Computed values

We ran HSE on an Al atom (bonded to 5 O at 1.74 to 2.19 Å; 3.9 Å into the amorphous Al2O3 from the interface) in a stack of Al₂O₃ on the As-terminated In₀.₅Ga₀.₅As(001) surface (remark: one small model of the interface; the alloy is an ordered stand-in) and found that its IAO atomic charge of aluminum in the electronic ground state is 1.35 e.

When an Al atom (bonded to 5 O at 1.72 to 2.00 Å; 0.9 Å into the amorphous SiO2 from the SiO2/Al2O3 interface nearest the channel's upper face) in a stack of Al₂O₃ on Si(001) with an interfacial SiO₂ layer is calculated with HSE (remark: one small model of the interface), the IAO atomic charge of aluminum in the electronic ground state is 1.38 e.

We ran HSE on an Al atom (bonded to 4 O at 1.72 to 1.81 Å; 4.6 Å into the amorphous Al2O3 from the interface at the Ga face (0001) of GaN) in a stack of Al₂O₃ on (0001)-oriented GaN (remark: one small model of the interface; the glass has partly ordered) and found that its IAO atomic charge of aluminum in the electronic ground state is 1.35 e.